Simulation summary

When Al(CH3CH(CH2)CH3)(CH2CHCH2) adsorbed on Al/Co-terminated CoAl(110) is calculated with r²SCAN+rVV10//rev-vdW-DF2 (remark: the same calculation in rev-vdW-DF2 missed its lab check; the slab's lower magnetic state isn't used), the formation energy E_f with respect to solid aluminum and gaseous CH4 and H2 is 3.40 eV.
We ran r²SCAN+rVV10//rev-vdW-DF2 on CHCHCHCHC adsorbed on the Ni(111) surface (remark: the same calculation in rev-vdW-DF2 missed its lab check) and found that its ΔEf [CH4(g)/H2(g) reference] is 5.70 eV.